DFT results

We ran HSE03 on FeSbO4 [I41md] (+2.4% biaxial strain in the (001) plane, other dimensions held) and found that its magnetic moment per atom is 0.0 μB/atom.

We ran HSE06 hybrid DFT on CmO2 [Fm-3m, #225] and found that its magnetic moment per atom is 2.0 μB/atom.

We ran r2SCAN meta-GGA on Ca3Mn2CoRu3As6 [F222, #22] (at the lattice parameters of Ca3Mn2CoRu3P6) (remark: doubtful) and found that its magnetic moment per atom is 0.2 μB/atom.

When CuCrO4 [Cmcm] (-0.8% uniaxial strain along [100]) is calculated with DFT (PBEsol), the magnetic moment per atom is 0.2 μB/atom.

When SrRuFeO6 [P-31c, #163] (-4.5% equibiaxial strain in (0001), other strain components zero) is calculated with DFT (PBEsol) (remark: doubtful), the magnetic moment per atom is 0.0 μB/atom.

We ran DFT (PBEsol) on AlVO3 [C2/m, #12] (magnetic configuration: parallel) and found that its magnetic moment per atom is 0.4 μB/atom.

We ran DFT-LDA on BaEr2CoO5 [Immm] (remark: doubtful) and found that its magnetic moment per atom is 0.4 μB/atom.

We ran r2SCAN+rVV10 on LiVBr4 [P2/m, #10] (moments aligned ↑↑↓) and found that its magnetic moment per atom is 0.1 μB/atom.

We ran WC on FePt2Ni [P4/mmm, #123] (+0.75% equibiaxial strain in (001)) and found that its magnetic moment per atom is 1.2 μB/atom.

We ran DFT-LDA on FeIr4Mg3 [P4/mmm, #123] and found that its magnetic moment per atom is 0.4 μB/atom.

When Ba2MnS3 [Pnma, #62] (at the lattice parameters of Ba2ZnS3) is calculated with r2SCAN+rVV10, the magnetic moment per atom is 0.8 μB/atom.

We ran rMS-RPBEl on NpCo2Si2 [I4/mmm] (remark: doubtful) and found that its magnetic moment per atom is 0.7 μB/atom.

When MnSbS2Br [C2/m, #12] (-3% equibiaxial strain in (001)) is calculated with WC, the magnetic moment per atom is 1.0 μB/atom.

We ran r2SCAN meta-GGA on CoPd2 [Immm, #71] (magnetic configuration: parallel) and found that its magnetic moment per atom is 0.9 μB/atom.

We ran DFT (PBEsol) on K2MnF4 [Fmmm, #69] and found that its magnetic moment per atom is 0.0 μB/atom.

When NbCo2 [P63/mmc, #194] is calculated with r2SCAN meta-GGA, the magnetic moment per atom is 0.9 μB/atom.

We ran r2SCAN meta-GGA on CoPt2Ni9 [P-3m1, #164] (+1% equibiaxial strain in (0001), other strain components zero) and found that its magnetic moment per atom is 0.8 μB/atom.

We ran HISS on CoAg [P4/nmm, #129] (at the lattice parameters of CoPt) and found that its magnetic moment per atom is 1.0 μB/atom.

We ran DFT (PBEsol) on PbNiC2O6 [R-3m, #166] (at 7.5 GPa) and found that its magnetic moment per atom is 0.2 μB/atom.

When double perovskite LiLa2OsO6 is calculated with PBEsol+SOC, the magnetic moment per atom is 0.3 μB/atom.

We ran vdW-DF-cx on Co3Pt4Cu [P4/mmm] and found that its magnetic moment per atom is 0.9 μB/atom.

When BeFe2Si [Fm-3m] (on the lattice of CoFe2Si) is calculated with DFT-LDA, the magnetic moment per atom is 0.2 μB/atom.

We ran MS0 on CrRh2In [I4/mmm, #139] and found that its magnetic moment per atom is 0.0 μB/atom.

We ran BEEF-vdW on Sc6CoNi [Cmmm, #65] (remark: doubtful) and found that its magnetic moment per atom is 0.0 μB/atom.